Task: estimate the DFT (PBE) result for filled skutterudite LaOs₄As₁₂.
Answer: mean density of states in a window of roughly ±0.4 eV centred on EF 0.304 states/eV per atom

Q: What does DFT-LDA give for TiCoSi in No. 62?
A: The mean density of states in a window of roughly ±0.4 eV centred on EF is 0.769 states/eV per atom.

Q: What does PBE+D3(BJ) give for phosphorus substituting for sulfur in NbWS₂Se₂ in No. 187 (1 in 8)?
A: The mean density of states in a window of roughly ±0.4 eV centred on EF is 0.471 states/eV per atom.

Q: What does r2SCAN meta-GGA give for TaNbCr4 in P63mc?
A: The mean density of states in a window of roughly ±0.4 eV centred on EF is 0.893 states/eV per atom and the excess enthalpy over a mechanical mixture of P63/mmc TaCr₂ and P63/mmc NbCr₂ is 0.462 meV atom⁻¹.

Q: What does revPBE give for neutral antisite silicon on the carbon sublattice in CSi₇ in No. 38 (32-atom cell)?
A: The mean density of states in a window of roughly ±0.4 eV centred on EF is 0.080 states/eV per atom.

Q: What does DFT (PBEsol) give for Co3Cu in Pm-3m?
A: The mean density of states in a window of roughly ±0.4 eV centred on EF is 1.134 states/eV per atom, the spin polarization P close to the Fermi level is -70.44 %, the maximum local spin moment is 1.701 μ_B, the direction-averaged Drude plasma frequency is 6.627 eV, the product of resistivity and electron mean free path, averaged over directions is 5.734 10⁻¹⁶ Ω m² and the mixing enthalpy (reference states: Cu and Co, both in space group Fm3̄m) is 119.5 meV atom⁻¹.

Task: estimate the DFT (PBE) result for W2MoCrN4 in P3m1 (remark: doubtful).
Answer: mean density of states in a window of roughly ±0.4 eV centred on EF 0.505 states/eV per atom

Q: What does r2SCAN meta-GGA give for indium substituting for silicon (next to 4 Co, 2 Pt and 2 Si) in CoPtSi₂ in No. 26 (25% In)?
A: The mean density of states in a window of roughly ±0.4 eV centred on EF is 0.412 states/eV per atom.

Q: What does DFT (PBE) give for La₂RuFeSi₂ in No. 115?
A: The mean density of states in a window of roughly ±0.4 eV centred on EF is 0.791 states/eV per atom.

Q: What does DFT (PBE) give for a neutral Sn vacancy in rock-salt SnP in Fm-3m (32-atom cell)?
A: The mean density of states in a window of roughly ±0.4 eV centred on EF is 0.375 states/eV per atom.

Task: estimate the PBE+D3 result for neutral antisite copper on the antimony sublattice (5-fold site) in SrCu₂Sb₂ in No. 129 (30-atom cell).
Answer: mean density of states in a window of roughly ±0.4 eV centred on EF 0.254 states/eV per atom

Task: estimate the r2SCAN meta-GGA result for MnCoP in No. 62.
Answer: mean density of states in a window of roughly ±0.4 eV centred on EF 0.317 states/eV per atom, spin polarization P close to the Fermi level -26.97 % and maximum local spin moment 3.083 μ_B

Q: What does GFN1-xTB (tight binding) give for MoSi7C8 in R3m?
A: The mean density of states in a window of roughly ±0.4 eV centred on EF is 0.124 states/eV per atom.

Q: What does DFT (PBE) give for C14 SrMg₂ in No. 194?
A: The mean density of states in a window of roughly ±0.4 eV centred on EF is 0.772 states/eV per atom.

Q: What does vdW-DF2 give for a neutral missing antimony atom in rocksalt yttrium antimonide in No. 225 (32-atom cell)?
A: The mean density of states in a window of roughly ±0.4 eV centred on EF is 0.250 states/eV per atom.

Q: What does DFT (PBEsol) give for neutral interstitial sulfur in Co₃S₄ (tricobalt tetrasulfide) in No. 141 (28-atom cell)?
A: The mean density of states in a window of roughly ±0.4 eV centred on EF is 0.527 states/eV per atom.

Task: estimate the DFT (PBE) result for TaNb₂CN₂ in No. 156.
Answer: mean density of states in a window of roughly ±0.4 eV centred on EF 0.396 states/eV per atom

Task: estimate the r2SCAN meta-GGA result for Ti₂PtNiSi₂ in No. 31.
Answer: mean density of states in a window of roughly ±0.4 eV centred on EF 0.424 states/eV per atom

Task: estimate the vdW-DF result for Ag₅CuGe₂ in No. 25.
Answer: mean density of states in a window of roughly ±0.4 eV centred on EF 0.297 states/eV per atom

Q: What does DFT (PBE) give for Ag₃Au₅Zn₈ in No. 221 (remark: doubtful)?
A: The mean density of states in a window of roughly ±0.4 eV centred on EF is 0.233 states/eV per atom.

Q: What does vdW-DF2 give for phosphorus substituting for nitrogen in rocksalt zirconium mononitride (6.25% P)?
A: The mean density of states in a window of roughly ±0.4 eV centred on EF is 0.334 states/eV per atom.

Task: estimate the DFT (PBE) result for Hf₂Ti₂NbN₅ in No. 8.
Answer: mean density of states in a window of roughly ±0.4 eV centred on EF 0.370 states/eV per atom

Task: estimate the DFT (PBEsol) result for gallium substituting for aluminum (site 2 of 3) in MoAl₅ in No. 182 (1 in 30).
Answer: mean density of states in a window of roughly ±0.4 eV centred on EF 0.207 states/eV per atom

Task: estimate the r2SCAN meta-GGA result for a neutral missing aluminum atom (next to 6 Al, 1 Cu and 4 Ni) in PtNi₂Cu₂Al₅ in No. 156 (30-atom cell).
Answer: mean density of states in a window of roughly ±0.4 eV centred on EF 0.373 states/eV per atom

Q: What does DFT (PBE) give for B11 TiCu?
A: The mean density of states in a window of roughly ±0.4 eV centred on EF is 0.623 states/eV per atom.

Task: estimate the DFT-LDA result for GeSi2C2Sn in P3m1.
Answer: mean density of states in a window of roughly ±0.4 eV centred on EF 0.135 states/eV per atom

Task: estimate the r2SCAN meta-GGA result for TaC (tantalum monocarbide) in No. 186.
Answer: mean density of states in a window of roughly ±0.4 eV centred on EF 0.382 states/eV per atom

Task: estimate the r2SCAN meta-GGA result for a neutral missing lithium atom in B32 LiGa (32-atom cell).
Answer: mean density of states in a window of roughly ±0.4 eV centred on EF 0.064 states/eV per atom

Task: estimate the DFT-LDA result for TaNb₂MoAl₁₂ in No. 47.
Answer: mean density of states in a window of roughly ±0.4 eV centred on EF 0.266 states/eV per atom

Q: What does LAK give for Al substituting for Sn in SnGe3 in P63mc (12.5% Al)?
A: The mean density of states in a window of roughly ±0.4 eV centred on EF is 0.104 states/eV per atom.

Q: What does optB88-vdW give for HfZrTi₆Si₈ in No. 65?
A: The mean density of states in a window of roughly ±0.4 eV centred on EF is 0.571 states/eV per atom.

Task: estimate the PBE+D3(BJ) result for niobium substituting for molybdenum in TaMoS₄ in No. 187 (under -1.2% of biaxial strain in the (0001) plane, 1 in 4) (remark: doubtful).
Answer: mean density of states in a window of roughly ±0.4 eV centred on EF 0.459 states/eV per atom